Computed values

Formula	Space group	System	Theory	Lowest ω_opt(Γ) (< 0 if imaginary) [cm-1]
CdCs₂O₆S₂	R3̄m	-	DFT-PBEsol	76.01
ordered Hf₀.₅Ti₀.₅S₂	P3̄m1	+2.4% uniaxial strain along [0001]	optB88-vdW	-74.27
ordered Sn₀.₅Ge₁.₅SiN₄	Pm	-	PET-OMat-S (machine-learned potential)	83.36
ordered Ge₀.₇₅Si₀.₂₅	P3m1	+2.25% shear strain between [0001] and [11-20]	Tersoff (force field)	118.7
SSeTi	P3m1	-	optB88-vdW	123.6
Bi₂Cl₂OSe	P4̄m2	on the lattice of Bi2OSCl2	DFT-PBEsol	-83.35
ordered PbSe₀.₅Te₀.₅	P4mm	-1% uniaxial strain along [001]	GFN1-xTB (tight binding)	-32.27
MoSe₄Zr	P6̄m2	-1% biaxial strain in the (0001) plane	rev-vdW-DF2	20.19
Ca₂O₆TaZr	P4/mmm	-	MACE-MPA-0 (machine-learned potential)	-206.9
Y2Ge2Te5	P-3m1	-	rVV10	-44.46
Nb2CrFe	P4/mmm	-	SevenNet-0 (machine-learned potential)	108.5
CdHgS2	P3m1	+2% uniaxial strain along [0001]	Stillinger-Weber (force field)	73.94